First-principles data

monoclinic Ag₂Sc₂SSe₃ in C2, No. 5 by DFT-HSE06 => Sc–neighbour distance averaged over the 4 closest atoms 2.540 Å
monoclinic La₃ScSe₄O₄ in C2, No. 5 by DFT-r2SCAN => Sc–neighbour distance averaged over the 4 closest atoms 2.159 Å, La–neighbour distance averaged over the 4 closest atoms 2.437 Å